DFT-HSE06 run on zinc-blende AlAs in F-43m, Si on Al's site next to a vacancy of Al, in its lowest form at each charge (remark: it may have changed its form; not checked against measurements) finished: change in defect formation energy at -2% biaxial strain in the (001) plane, most favorable orientation, charge state -1, Fermi level at the VBM = -332 meV
DFT-HSE06 run on zincblende InP in F4̄3m, No. 216, (S_P–Hᵢ) defect complex, most favourable atomic arrangement for each defect charge (remark: the pair may not be bound; it may have changed its form) finished: change in defect formation energy at -2% biaxial strain in the (001) plane, most favorable orientation, charge state +2, Fermi level at the VBM = 272 meV